N12 gives tetragonal Zn2Cu4Ca [I4/mmm] a formation enthalpy of -0.10 eV per atom.
DFT (PBEsol) gives cubic OsAcRb2O6 [Fm-3m] a mean atomic volume of 16.3 Å3/atom.
LDA+U predicts that lead on the bismuth site (Pb_{Bi}) in a sheet of Bi2NiF8 (1 in 6) (remark: not the ground state) has a total magnetic moment per cell of 7 Bohr magnetons and a largest local spin magnetic moment μ_spin of 1.811 Bohr magnetons.
HISS gives the neutral scandium self-interstitial (Sc_{i}) in monoclinic Ga5Cu6Sc3 [C2/m] (28-atom cell) a density of states within about 0.4 eV of the Fermi energy of 0.310 states/eV per atom.